{"formula": "WSeS", "sg": "P-6m2", "case": "Ho on W's site, site 1a at 0 0 0, in the growth that favours it most", "xc": "r2SCAN+rVV10 with HSE06 band edges", "remark": "further charges may be stable", "formation energy in the 0 charge state with the Fermi level at the valence band maximum [eV]": 3.47, "formation energy in the -1 charge state with the Fermi level at the valence band maximum [eV]": 3.56}